First-principles data

Q: What does rVV10 give for the (100) surface plane of PuIr$_2$Si$_2$ [P4/nmm, No. 129] (thickness t = 8.2 Å) (remark: not the ground state)?
A: The work function is 4.44 eV.